DFT results

Compound & Case & Theory & Remark & Activation energy in the easiest direction minus the bulk value [eV] & Q_gb,min − Q_bulk + E_seg [eV] \\
\hline
Hf diffusion along the Σ5 (210)[001] symmetric tilt grain boundary in fcc Ir & - & DFT (PBEsol) & the same calculation in r2SCAN missed its lab check; may depend on the cell's width & -1.25 & -2.13 \\
grain boundary diffusion of Pb along the Σ5 (310)[001] symmetric tilt grain boundary in fcc Rh & - & RPBE & the same calculation in r2SCAN missed its lab check; may depend on the cell's width & -1.01 & -2.04 \\
P interface diffusion at the Cu(111) ∥ β-Si3N4(0001) CSL interface & periodic interface cell with 9:1 surface cells, 0° between the lattices, Si3N4 strain -0.3% × -0.3% & RPBE & the same calculation in r2SCAN missed its lab check; an idealized interface; may depend on the cell's width & -0.07 & -0.50 \\
P diffusion along the coincidence interface of Cu(111) with Si-terminated 3C-SiC(111) & matched at 13:9 surface cells, rotated by 13.9°, SiC strained by -1.4% and -1.4% & DFT (PBEsol) & the same calculation in r2SCAN missed its lab check; an idealized interface; may depend on the cell's width & 0.64 & -0.14 \\
Ti diffusing along the Σ11 (332)[1-10] STGB of fcc Al & - & DFT (r2SCAN) & this method missed its lab check; may depend on the cell's width & -0.62 & -0.72 \\
grain boundary diffusion of Bi along the Σ5 (210)[001] symmetric tilt grain boundary in fcc Cu & - & DFT (r2SCAN) & this method missed its lab check; may depend on the cell's width & 0.18 & -1.64 \\